crystal; space group; theory; result
trigonal ordered In0.5Al1.5AsBi; P3m1; DFT-HSE06; calculated band gap 0.00 eV
monoclinic Ni3 Pt5 Si4; C2; DFT (LDA); density of states within about 0.4 eV of the Fermi level 0.388 states/eV per atom